DFT results

| Formula | System | Theory | Remark | Hafnium 4f7/2 core-electron binding energy shift (ΔCEBE) from the same level in the substrate [eV] | Hf 4f7/2 initial-state shift vs. the substrate line [eV] | Final-state component of the Hf 4f7/2 CLS (referenced to the substrate line) [eV] |
|---|---|---|---|---|---|---|
| bare monoclinic HfO2(001) | surface Hf atom (bonded to 6 O; 0.8 Å below the adsorbate-free surface's top heavy atom) beside intact adsorbed H2O2, coverage 0.95 per nm² | r²SCAN ΔSCF on r²SCAN+rVV10 geometries | its lab check passed, but had no case like this; the surface is metastable, as it has a lower form; at best metastable, as a reacted form is lower; a bond of the surface opens; less sure for a transition metal in a compound | -0.09 | -0.25 | 0.16 |